With LAK on r²SCAN geometries, we obtain for Si3Ge:Se (P-4m2, [Se] = 7.5×10²⁰ cm⁻³, 6.25% of Ge sites) (ordered alloy, neutral dopants in a periodic supercell, undoped r2SCAN lattice parameters, without SOC) (remark: not checked against measurements; its carriers are neither clearly free nor bound) a doping-induced valence band edge shift (aligned at the host cores) of -0.097 eV, a VBM spectral weight of 97 % and a Se contribution to the valence band maximum of 1.8 %.
With r2SCAN meta-GGA, we obtain for fluorine-doped Zn2SnO4 (P4122) (F on 1.56% of O sites, 7.7 × 10²⁰ F atoms per cm³) (dopants neutral and periodically repeated, neighbours 3 Zn and 1 Sn, cell held at the undoped r2SCAN lattice, Wyckoff site symmetry 1, SOC off) (remark: not checked against measurements; another form is close in energy, and other methods may prefer it) a doping-induced valence band edge shift (aligned at the host cores) of -0.019 eV, a VBM spectral weight of 96 %, a F contribution to the valence band maximum of 0.0 %, a CBM energy of the doped crystal relative to the pristine CBM, after alignment at the host cores of -0.067 eV, a retained spectral weight at the conduction band minimum (CBM) of 99 % and a F-projected weight of the conduction-band edge of 0.4 %.